DFT results

formula, space group, system, theory, remark, result, experiment
Bi4AlScBa3, Cm, -, HSE06, -, calculated band gap 0.47 eV, -
V2O5, P2_1/c, -, HSE06+D3(BJ), -, calculated band gap 3.61 eV, V2O5 (Pmmn): band gap 2.2 eV
ZnCu3Ca4, Pmm2, "neutral V_Zn defect, 32-atom cell, chemical potentials of the pure elements", rev-vdW-DF2, doubtful: it includes the strain energy of another functional's geometry, formation energy 0.93 eV, -
ScPd, Cmcm, "(110) surface, 9.4 Å film", r²SCAN+D3(BJ)-ATM, -, density of states within about 0.2 eV of the Fermi level 0.787 states/eV per atom, -
Ni4Ir2TiHfGe4, I4mm, -, SevenNet-0 (machine-learned potential), -, highest zone-centre vibration of the computed cell 320.7 cm⁻¹, -
AgKC2, P4/mmm, -, SOGGA11-X, -, calculated widest gap near the Fermi level 4.883 eV; calculated gap between filled and empty levels 4.883 eV, -
Ag7Pd2, P-31m, "(10-10) slab, 17.0 Å thin film", EAM (force field), -, surface energy 1.25 J/m2, -
MoZr2Hf2C5, R3m, "neutral V_Zr defect (site 2 of 2), simulation box of 30 atoms", PBEsol, -, density of states within about 0.4 eV of the Fermi level 0.413 states/eV per atom, -
chalcopyrite ZnSiAs2, I-42d, "Hf_Zn defect, doped with 25% hafnium", HSE06, "doubtful: the cells may be in different spin or electronic states, so their differences needn't come from the stated change", calculated widest gap near the Fermi level 1.252 eV, "undoped ZnSiAs2 (chalcopyrite, I-42d): band gap 1.7 eV (298 K)"
VMoSe2Te2, Pm, "2D sheet, 2L", r²SCAN+rVV10, -, mean distance to the nearest neighbour 2.568 Å; height between the outermost atoms 10.20 Å; mean spacing of the layers 6.610 Å, -
Sn6Cu4AuCo, C2/m, -, HSE06, -, calculated band gap 0.00 eV, -
VWMoGe6, Fmm2, "(100) surface, 9.3 Å film", WC, doubtful: it includes the strain energy of another functional's geometry, surface energy 1.88 J/m2, -
Y2LaO4I, P4/mmm, -, HSE06, -, calculated band gap 3.41 eV, -
SnCu2Zr, P6_3/mmc, -, PBEsol, -, elastic constant C33 190.8 GPa; elastic constant C44 66.59 GPa; Poisson's ratio (Hill average) 0.322; longitudinal speed of sound in a polycrystal 4.894 km/s; transverse speed of sound in a polycrystal 2.509 km/s; elastic Debye temperature 328.9 K, -
W8V, I4/mmm, "(110) slab, 6.6 Å thin film", r2SCAN, -, surface energy 3.58 J/m2, -
Ti2NiAs, P-1, "Pb substituting for As, 1 in 8", SOGGA, doubtful: it includes the strain energy of another functional's geometry, substitution energy 2.99 eV, -